First-principles data

HfS2 (space group Pa-3) was studied in LDA (VWN) (remark: doubtful: it includes the strain energy of another functional's geometry), where its energy difference ΔE with respect to the octahedral 1T phase equals 251.6 meV/atom.